Calculated properties

When titanium-site tungsten in rutile TiO2 (P42/mnm, No. 136) is calculated with HSE06 (remark: a charge may not be stable), the zero phonon line (hole capture at charge +1) is 2.99 eV, the relaxation energy (hole capture at charge +1) is 1.11 eV, the mean phonon energy (hole capture at charge +1) is 82 meV, the lower bound on the Huang Rhys factor (hole capture at charge +1) is 13.5, the classical barrier to nonradiative capture (hole capture at charge +1) is 0.80 eV and the emission peak if radiative (hole capture at charge +1) is 1.88 eV.

We ran B2GP-PLYP-D3(BJ)//ωB97X-D3(BJ) on gaseous Ti(NH3)⁺ (quartet, cation of: amminetitanium) (remark: the doublet is spin-contaminated, so the true gap may differ much) and found that its electronic energy of the doublet relative to the quartet is 0.45 eV.

We ran LAK on r2SCAN geometries on an O atom (bonded to 3 In and 1 Zn; 3.63 Å from the defect) at interstitial H (charge +1; as a hydroxyl; nearest metals Zn at 2.3 Å, Zn at 2.5 Å, In at 2.7 Å, Zn at 2.7 Å and In at 2.9 Å) in amorphous In-Zn oxide (In:Zn = 1:1) (remark: such values missed their lab check; a learned potential made the glass; includes a lasting rearrangement of the glass) and found that its quadrupole coupling C_Q of ¹⁷O is 2.41 MHz.

We ran HSE06 on Mg on Zn's site next to a vacancy of Zn in InGaZnO4 (P2/m) (Ga and Zn ordered in rows, charge -1, spin 1/2, about C1 symmetry, nucleus: O with 2 Ga at 1.87 to 2.15 Å and 2 Zn at 2.00 to 2.03 Å, 2.53 Å from the atom with the most spin) (remark: this charge is never the stable one) and found that its principal ¹⁷O hyperfine value (smallest in size) is 2.03 MHz, its principal ¹⁷O hyperfine value (middle in size) is 2.24 MHz, its principal ¹⁷O hyperfine value (largest in size) is -37.3 MHz and its core-polarization part of the isotropic ¹⁷O hyperfine coupling is 10.9 MHz.

When the aqueous conversion of [Sn(C6H5N3)(OH)(H2O)2]⁺ (distorted seesaw, singlet, ligand bound by 1 ring N, protonated at ring N) to [Sn(C6H5N3)(OH)(H2O)]⁺ (trigonal pyramidal, singlet, ligand bound by 1 ring N, protonated at ring N) (balanced by liquid water; ligand, in any protonation state: benzotriazole) is calculated with LC-ωPBE-D3(BJ)/SMD//B3LYP-D4 with no outer waters (remark: not checked against measurements), the standard Gibbs energy change at 25 °C is -17.1 kJ/mol.

We ran CCSD(T)//PBE0-D3(BJ) on the gas-phase reaction TiCl3(StBu) → TiCl3 + StBu (remark: not checked against measurements) and found that its bond dissociation enthalpy at 298 K is 276.4 kJ/mol.

We ran HISS on gallium-site platinum in β-Ga2O3 (C2/m, No. 12) (on the Ga site with 6 O neighbours at a mean 2.00 Å, net spin 1 μB at charge 0 and 0 μB at charge -1) (remark: such barriers missed their lab check, and real ones can be far lower) and found that its classical capture barrier from the configuration-coordinate curves (electron capture at charge 0) is 0.15 eV and its Marcus capture barrier (electron capture at charge 0) is 0.14 eV.

When B3-type Al0.83Sc0.17N with In at 16.7% cation-site occupancy (stress-free, one quasi-random Al32Sc8In8N48 cell) is calculated with PBEsol (remark: not checked against measurements), the lattice constant a is 4.552 Å.

When an O atom (bonded to 3 In and 1 Ga; 2.66 Å from the defect) at an O vacancy (charge 0; the missing O was bonded to 2 In and 2 Ga; nearest metals In at 2.1 Å, In at 2.1 Å, Ga at 2.1 Å, Ga at 2.4 Å and In at 3.5 Å) in amorphous In-Ga-Zn oxide (In:Ga:Zn = 3:2:1) is calculated with r2SCAN (remark: such values missed their lab check; a learned potential made the glass; the sign means little, as η is near 1), the quadrupole coupling C_Q of ¹⁷O is 2.32 MHz and the field-gradient asymmetry η is 0.92.

When a Ga atom (bonded to 4 O; 3.45 Å from the defect) at interstitial H (charge -1; as H on metal; nearest metals Ga at 1.6 Å, Zn at 1.8 Å, Zn at 2.8 Å, Ga at 2.9 Å and Ga at 2.9 Å) in amorphous Ga-Zn-O with Ga:Zn = 1:2 is calculated with r2SCAN (remark: not checked against measurements; a learned potential made the glass; usually not the lowest form at this charge; without the cell's charged background, about 0.2 eV higher per unit of positive charge; with the core hole its sign may differ), the initial-state Ga 1s binding-energy shift (relative to its element's mean in the defect-free film) is -0.23 eV and the initial-state Ga 1s binding-energy shift (relative to the same atom without the defect) is -0.15 eV.

We ran ωB97M-V//ωB97X-D3(BJ) on gaseous Cu(O2CH) (name: (formato)copper) (remark: not checked against measurements; the double hybrid and the other functionals disagree) and found that its vertical ionization energy is 9.38 eV and its adiabatic ionization energy is 8.99 eV.

When a Si atom (in C3H9Si; bonded to 3 C, and to Ta of the surface) of reacted SiMe3(NHSiMe3) (split into C3H10NSi (on Ta) and C3H9Si (on Ta)) on bare cubic TaN(100), distorted (coverage 0.65 per nm²) is calculated with r2SCAN+rVV10 (remark: the thin slab distorts; the surface is metastable, as it has a lower form; other products may be lower), the shortest bond length Si-C is 1.89 Å, the longest bond length Si-C is 1.92 Å, the bond length Si-Ta (to the surface) is 2.67 Å and the height above the adsorbate-free surface's top heavy atom is 2.0 Å.